First-principles data

| Crystal | Case | Method | Remark | Segregation-induced change in GB specific resistance [fΩ m²] | RA [fΩ m²] | Mean probability of electron backscattering at the interface [%] | Landauer conductance per unit cross-sectional area [×10¹⁵ S/m²] |
|---|---|---|---|---|---|---|---|
| B at the Σ3 (110) twist grain boundary in bcc Mo | interstitial, 1.19 solute atoms per nm² | LAK + Landauer transport | the same calculation in r2SCAN missed its lab check on pure metals' clean boundaries; may not be converged | 0.028 | 0.820 | 47.7 | 0.5815 |